Computed values

With GGA-PBEsol, we obtain for Mg₃LaZr₂ [P4/mmm] a theoretical E_g of 0.00 eV.

Calculations on Y₆Rh₂Al₅InGe₄ [Amm2] with r²SCAN yield a theoretical E_g of 0.00 eV.